Computed values

compound	symmetry	case	functional	result
Mg2Pt4Zn2B	I4/mmm	-	DFT-r2SCAN	density of states within about 0.2 eV of the Fermi level 0.280 states/eV per atom
ZrNi5 intermetallic	Cmmm, No. 65	+1.6% uniaxial deformation along [010], cell otherwise fixed	DFT-PBEsol	density of states within about 0.2 eV of the Fermi level 1.049 states/eV per atom; energy relative to the unstrained cell 2.567 meV/atom; uniaxial stress, positive in tension 4.029 GPa